First-principles data

Calculations on a top Al atom (originally bonded to 3 O) carrying 1 Me2amd (the surface has 1 H on its O atoms; Me2amd = N,N'-dimethylacetamidinate) on amorphous Al₂O₃ at zero adsorbate coverage (1.11 nm² slab cell) with r²SCAN+rVV10 (remark: one patch of a glass that a learned potential made) yield a net Bader charge on the Al atom of 2.57 e, a sum of the Bader charges of the ligands of -0.82 e, a distance the Al atom is displaced outwards of 0.47 Å, a shortest bond length between the Al atom and the surface of 1.70 Å and a number of unbroken bonds between the Al atom and the surface of 3.